First-principles data

Formula & Symmetry & Case & Theory & Ionization potential (IP) [eV] \\
\hline
BeZn2Se2Te & P3m1 & (11-20) surface, 6.0 Å film & DFT-r2SCAN & 5.9 \\
MgLa2SnO6 & R-3 & (11-20) surface, 5.7 Å film & optB88-vdW & 5.8 \\
InAl2P3 & Cc & (010) slab, 17.8 Å thick film & DFT-HSE06 & 6.0 \\
In2SnSe & I-42d & (110) slab, 9.0 Å thick film & TASK & 4.6 \\